Computed values

Task: estimate the DFT (PBEsol) result for cubic Cs2NaAlF6 (Fm-3m) (-2% biaxial strain in the (001) plane).
Answer: lowest q = 0 optical phonon frequency ν_opt (minus sign if imaginary) 80.40 cm^-1

Task: estimate the hybrid DFT (HSE06) result for GaIrHfMg (F-43m).
Answer: heat of formation -0.7 eV atom⁻¹

Q: What does Tersoff (force field) give for GeSi2 (I-4m2) (ε_[001] = -1.2%, uniaxial)?
A: The energy difference ΔE with respect to the unstrained lattice is 0.952 meV atom⁻¹ and the longitudinal stress in uniaxial tension (+) or compression (−) is -1.211 GPa.

Task: estimate the rSCAN result for Cd4SSeTe2 (P3m1).
Answer: mh* (harmonic average over directions) 0.251 m₀

Q: What does DFT (r2SCAN) give for AlGaPSb (P-4m2) (under 1.5 GPa)?
A: The calculated band gap is 0.7 eV.

Q: What does DFT (LDA) give for GeBiTe3 (R-3) (remark: without LO-TO splitting)?
A: The top zone-centre optical mode is 285 cm^-1.

Task: estimate the DFT (PBEsol) result for B19 IrW ((100)-plane biaxial strain: +1.5%, cell clamped out of plane).
Answer: mean density of states in a window of roughly ±0.2 eV centred on EF 0.640 states/eV per atom, average Fermi velocity 5.577 10⁵ m/s, energy difference ΔE with respect to the unstrained lattice 16.77 meV atom⁻¹ and average in-plane normal stress (+ tensile, − compressive) 11.69 GPa

Q: What does MACE-MPA-0 (machine-learned potential) give for ZnBeSe2 (Pna2_1) (under 3 GPa)?
A: The atomic volume is 20 Å³/atom.

Task: estimate the PBEsol+SOC result for SnNi4Ag (F-43m) (at the lattice parameters of AgCu4Sn).
Answer: mean density of states in a window of roughly ±0.2 eV centred on EF 1.200 states/eV per atom

Task: estimate the TASK result for PbCdLi2Br6 (R3).
Answer: mh* (harmonic average over directions) 1.663 m₀

Q: What does WC give for ordered Sn0.5Ge0.5 (P3m1) (under 4.5 GPa)?
A: The calculated band gap is 0.0 eV.

Q: What does DFT (r2SCAN) give for AgLaSrSSe2 (Cmcm)?
A: The atomic volume is 27 Å³/atom.

Q: What does DFT (PBEsol) give for Zn2AlSbSO5 (P1)?
A: The average electron effective mass is 0.22 m₀.

Q: What does DFT (PBEsol) give for Pt4Ag (I4/m) (remark: without LO-TO splitting)?
A: The top zone-centre optical mode is 195 cm^-1.

Q: What does DFT (PBEsol) give for Hf4ZnCu (P4/mmm)?
A: The elastic tensor component C33 is 154.8 GPa, the elastic tensor component C44 is 76.82 GPa, the ħω_p (directional average) is 3.677 eV, the intraband plasma frequency ωp (E ∥ ab) is 3.998 eV, the ħω_p,c is 2.933 eV and the direction-averaged ρλ is 13.87 10⁻¹⁶ Ω m².

Task: estimate the r2SCAN+D3(BJ) result for Hf2TiTe6 (P-3m1) (+1% biaxial strain in the (0001) plane) (remark: without LO-TO splitting).
Answer: top zone-centre optical mode 247 cm^-1

Task: estimate the N12 result for Ba3Se2Te (P-3m1).
Answer: lowest q = 0 optical phonon frequency ν_opt (minus sign if imaginary) 54.22 cm^-1, ε∞ (isotropic average) 5.567 and n∞ (orientational average) 2.359

Q: What does DFT (PBEsol) give for Zn3VNb2Ti6 (Cmmm) ((001)-plane biaxial strain: +2.4%, cell clamped out of plane) (remark: without LO-TO splitting)?
A: The top zone-centre optical mode is 242 cm^-1.

Task: estimate the HLE17 result for InAu2AsTe4 (P1).
Answer: average electron effective mass 0.36 m₀

Q: What does DFT (LDA) give for Ga5P4As (I-4m2)?
A: The bulk modulus K is 86 GPa.

Q: What does hybrid DFT (HSE06) give for BeGa2SiN4 (I-42m) (on the lattice of BeAl2SiN4)?
A: The calculated smallest valence-to-conduction band gap at the same k-point is 5.124 eV.

Task: estimate the MACE-MPA-0 (machine-learned potential) result for Ni4TiMg (F-43m).
Answer: lowest q = 0 optical phonon frequency ν_opt (minus sign if imaginary) 87.76 cm^-1

Task: estimate the DFT (PBEsol) result for Sc2HgSeTe3 (P1) (at the lattice parameters of HgAl2SeTe3).
Answer: lowest q = 0 optical phonon frequency ν_opt (minus sign if imaginary) 23.16 cm^-1

Q: What does DFT (PBEsol) give for Al2WTi3 (P4/mmm)?
A: The lowest q = 0 optical phonon frequency ν_opt (minus sign if imaginary) is 144.4 cm^-1.

Task: estimate the AM05 result for AlZn2LiO4 (I-42m).
Answer: average electron effective mass 0.33 m₀

Task: estimate the vdW-DF3-opt1 result for RbBrF2 (R-3m).
Answer: atomic volume 26 Å³/atom

Q: What does hybrid DFT (HSE06) give for trigonal barium silicide (biaxially strained by -1.5% in the (11-20) plane) (remark: doubtful)?
A: The average Fermi velocity is 6.235 10⁵ m/s.

Task: estimate the MACE-MPA-0 (machine-learned potential) result for Zn2MgSr (Amm2).
Answer: lowest q = 0 optical phonon frequency ν_opt (minus sign if imaginary) 69.26 cm^-1

Task: estimate the DFT (LDA) result for CaGeF6 (Fm-3m).
Answer: average electron effective mass 0.67 m₀

Task: estimate the PET-OMat-S (machine-learned potential) result for CuDyP2 (I-4m2).
Answer: lowest q = 0 optical phonon frequency ν_opt (minus sign if imaginary) 65.86 cm^-1

Task: estimate the DFT (LDA) result for dimagnesium silicate (Mg2SiO4) (P-3m1) (ε_[11-20] = +3.6%, uniaxial).
Answer: ε∞ (isotropic average) 2.825 and n∞ (orientational average) 1.681
When unstrained Mg2SiO4 (olivine) is measured, the refractive index is 1.651 (at 589 nm, mean index).

Task: estimate the hybrid DFT (HSE06) result for LuKFr2I6 (Fm-3m).
Answer: calculated smallest valence-to-conduction band gap at the same k-point 4.506 eV